GGA-PBEsol run on manganese telluride (MnTe) in P6₃/mmc, ε_biax = -0.5% in the (0001) plane (remark: doubtful) finished: unit-cell edge length c = 6.214 angstrom; vs observed: unstrained MnTe (NiAs type, P63/mmc): a = 4.132, c = 6.712 Å